Calculated properties

A Ru atom (in C8H10ORu; bonded to 7 C, and to 3 Ru of the surface) of reacted RuCpEt(CO)2 (split into C8H10ORu (on Ru) and CO (on Ru)) on bare Ru(0001) surface (adsorption density 0.99 nm⁻²) was studied in RPBE ΔSCF on r2SCAN+rVV10 geometries (remark: its lab check passed, but had no case like this; other products may be lower; less sure for a transition metal in a compound), where its core-level Ru 3d5/2 binding energy (from the Fermi level, calibrated to one measured line) equals 280.31 eV and its core-level Ru 3d5/2 binding-energy shift (relative to the substrate's own line) equals 0.32 eV.